a collision-limit estimate on ωB97M-V//PBE0-D3(BJ) predicts that the gas-phase reaction Mg(NHMe)2 → Mg(NHMe) + NHMe (remark: not checked against measurements) has a log10 of an upper bound on the high-pressure rate constant in s⁻¹ (200 °C) of -16.1, a log10 of an upper bound on the high-pressure rate constant in s⁻¹ (300 °C) of -10.0 and a log10 of an upper bound on the high-pressure rate constant in s⁻¹ (400 °C) of -5.7.
a collision-limit estimate on PBE0-D3(BJ) gives the gas-phase reaction B(OMe)3 → B(OMe)2 + OMe (remark: not checked against measurements) a log10 of an upper bound on the high-pressure rate constant in s⁻¹ (200 °C) of -39.4, a log10 of an upper bound on the high-pressure rate constant in s⁻¹ (300 °C) of -29.0 and a log10 of an upper bound on the high-pressure rate constant in s⁻¹ (400 °C) of -21.8.
a collision-limit estimate on ωB97M-V//PBE0-D3(BJ) gives the gas-phase reaction TiCl3(SMe) → TiCl3 + SMe (remark: not checked against measurements; unsure, as CCSD(T) disagrees) a log10 of an upper bound on the high-pressure rate constant in s⁻¹ (200 °C) of -8.3, a log10 of an upper bound on the high-pressure rate constant in s⁻¹ (300 °C) of -3.8 and a log10 of an upper bound on the high-pressure rate constant in s⁻¹ (400 °C) of -0.7.
a collision-limit estimate on ωB97M-V//PBE0-D3(BJ) predicts that the gas-phase reaction Si(OMe)3(OSiMe3) → Si(OMe)3 + OSiMe3 (remark: not checked against measurements) has a log10 of an upper bound on the high-pressure rate constant in s⁻¹ (200 °C) of -46.7, a log10 of an upper bound on the high-pressure rate constant in s⁻¹ (300 °C) of -35.0 and a log10 of an upper bound on the high-pressure rate constant in s⁻¹ (400 °C) of -26.8.
a collision-limit estimate on ωB97M(2)//PBE0-D3(BJ) gives the gas-phase reaction Zr(MeCp)(OtBu)3 → Zr(MeCp)(OtBu)2 + OtBu (remark: not checked against measurements) a log10 of an upper bound on the high-pressure rate constant in s⁻¹ (200 °C) of -30.5, a log10 of an upper bound on the high-pressure rate constant in s⁻¹ (300 °C) of -21.6 and a log10 of an upper bound on the high-pressure rate constant in s⁻¹ (400 °C) of -15.4.
a collision-limit estimate on ωB97M-V//PBE0-D3(BJ) predicts that the gas-phase reaction W(NEtMe)5 → W(NEtMe)4 + NEtMe (remark: not checked against measurements) has a log10 of an upper bound on the high-pressure rate constant in s⁻¹ (200 °C) of 1.0, a log10 of an upper bound on the high-pressure rate constant in s⁻¹ (300 °C) of 4.5 and a log10 of an upper bound on the high-pressure rate constant in s⁻¹ (400 °C) of 6.8.
a collision-limit estimate on r2SCAN-D4//PBE0-D3(BJ) gives the gas-phase reaction InF2Cl → InF2 + Cl (remark: not checked against measurements) a log10 of an upper bound on the high-pressure rate constant in s⁻¹ (200 °C) of -21.5, a log10 of an upper bound on the high-pressure rate constant in s⁻¹ (300 °C) of -14.9 and a log10 of an upper bound on the high-pressure rate constant in s⁻¹ (400 °C) of -10.2.
a collision-limit estimate on ωB97M(2)//PBE0-D3(BJ) predicts that the gas-phase reaction HfCp2I2 → HfCp2I + I (remark: not checked against measurements) has a log10 of an upper bound on the high-pressure rate constant in s⁻¹ (200 °C) of -17.5, a log10 of an upper bound on the high-pressure rate constant in s⁻¹ (300 °C) of -11.5 and a log10 of an upper bound on the high-pressure rate constant in s⁻¹ (400 °C) of -7.3.
a collision-limit estimate on ωB97M-V//PBE0-D3(BJ) predicts that the gas-phase reaction Cd(OH)2 → Cd(OH) + OH (remark: not checked against measurements) has a log10 of an upper bound on the high-pressure rate constant in s⁻¹ (200 °C) of -20.6, a log10 of an upper bound on the high-pressure rate constant in s⁻¹ (300 °C) of -14.0 and a log10 of an upper bound on the high-pressure rate constant in s⁻¹ (400 °C) of -9.3.
a collision-limit estimate on CCSD(T)//PBE0-D3(BJ) predicts that the gas-phase reaction Hf(NMe2)3(dmae) → Hf(NMe2)3 + dmae (dmae: 2-dimethylaminoethoxo) (remark: not checked against measurements) has a log10 of an upper bound on the high-pressure rate constant in s⁻¹ (200 °C) of -40.2, a log10 of an upper bound on the high-pressure rate constant in s⁻¹ (300 °C) of -29.5 and a log10 of an upper bound on the high-pressure rate constant in s⁻¹ (400 °C) of -21.9.
a collision-limit estimate on ωB97M(2)//PBE0-D3(BJ) predicts that the gas-phase reaction Fe(guan)3 → Fe(guan)2 + guan (guan: N,N'-diisopropyl-2-dimethylamidoguanidinato) (remark: not checked against measurements; a ground state's spin is unsure) has a log10 of an upper bound on the high-pressure rate constant in s⁻¹ (200 °C) of 4.7, a log10 of an upper bound on the high-pressure rate constant in s⁻¹ (300 °C) of 7.8 and a log10 of an upper bound on the high-pressure rate constant in s⁻¹ (400 °C) of 10.0.
a collision-limit estimate on ωB97M-V//PBE0-D3(BJ) predicts that the gas-phase reaction Co(acac)(cod) → Co(cod) + acac (acac: acetylacetonato, cod: 1,5-cyclooctadiene) (remark: not checked against measurements; a ground state's spin is unsure; spin-contaminated) has a log10 of an upper bound on the high-pressure rate constant in s⁻¹ (200 °C) of -27.3, a log10 of an upper bound on the high-pressure rate constant in s⁻¹ (300 °C) of -19.0 and a log10 of an upper bound on the high-pressure rate constant in s⁻¹ (400 °C) of -13.2.